DFT results

We ran DFT (PBE) on GaAl3B2As6 in Cm (-1.5% biaxial strain in the (001) plane) and found that its volume is 19.7 Å^3/atom.
We ran DFT-LDA on Ge (remark: without LO-TO splitting) and found that its highest-frequency Γ mode without LO–TO splitting is 296 cm^-1. In the lab, it shows a highest zone-centre phonon of 301 cm⁻¹ (diamond type, Raman scattering).
We ran DFT (PBE) on Ti₃SiC₄ in P4̄3m and found that its CBM effective mass is 0.69 m0.
When scheelite-type W₂LaNaO₈ in I4̄ (+3% uniaxial deformation along [001]) is calculated with PET-OMat-S (machine-learned potential), the strain energy E_s is 2.970 meV atom⁻¹ and the uniaxial normal stress (compression negative) is 2.184 GPa.